MgTiN2 (space group Pmmn); PBEsol (remark: without LO-TO splitting); highest zone-center phonon frequency: 877 cm-1
Ca2Au2AsBi (space group P3m1, #156); PET-MAD-S 1.6 (machine-learned potential) (remark: without LO-TO splitting); highest zone-center phonon frequency: 209 cm-1